According to mBEEF, SrSnNb₂O₈ (space group C2/m, No. 12) has a theoretical bandgap energy of 4.5 eV.
At the GGA-PBEsol level, Au₂AgAl (space group Immm, No. 71) shows a formation energy from the elements of -0.2 eV atom⁻¹.
According to DFT-LDA, SbSO₃F (space group P2₁/m, No. 11) has a formation energy from the elements of -1.5 eV atom⁻¹.
According to WC, ZrTi₃Si₄ (space group Cm, No. 8) (+2% uniaxial strain along [100]) has a theoretical bandgap energy of 0.0 eV.